tetragonal Ca2 La1 Mg1 N1 (P4/mmm, No. 123); r²SCAN+rVV10; K_0 48 GPa
trigonal C2 Mn2 Zr1 (P-3m1, No. 164); DFT (r2SCAN); K_0 229 GPa
hexagonal Ga2 Mg1 P2 (P6_3/mmc, No. 194); DFT (r2SCAN); K_0 77 GPa
cubic As1 Bi1 Pt1 (P2_13, No. 198); DFT (r2SCAN); K_0 116 GPa
hexagonal As2 Ca1 In2 (P6_3/mmc, No. 194); r²SCAN+rVV10; K_0 55 GPa
monoclinic Ru1 Ta5 (C2/m, No. 12); DFT (r2SCAN); K_0 225 GPa
BaRh2Ga2 (Fddd); DFT (r2SCAN); K_0 81 GPa
Ba2Lu2O5 (Ima2); DFT (r2SCAN); K_0 98 GPa
Sr4Pt2Al3 (C2/m); DFT (r2SCAN); K_0 38 GPa
monoclinic Cu3 F4 K2 O12 P4 (P2_1/c, No. 14); DFT (r2SCAN); K_0 36 GPa
cubic Ba1 Br8 K6 (Fm-3m, No. 225); r²SCAN+rVV10; K_0 14 GPa
tetragonal Hf1 Ti1 Zn2 (P4/mmm, No. 123); DFT (r2SCAN); K_0 125 GPa